First-principles data

Cs₂Sb (Pnma) / r2SCAN+rVV10 / Bader partial charge averaged over Cs sites 0.65 e / Bader partial charge averaged over Sb sites -1.30 e
Br₈Fe₃ (C2/m) / r2SCAN+U+rVV10 / heat of formation -0.66 eV per atom
Ca₂CoNbO₆ (P2₁/c) / r2SCAN+U / pressure derivative of the band gap 10.1 meV/GPa / calculated band gap volume deformation potential -1.95 eV / calculated volume deformation potential of the minimum direct band gap -2.03 eV / K 193 GPa
Ba₂IrKO₄ (I4/mmm) / DFT (r2SCAN) / total magnetic moment per atom 0.00 μB per atom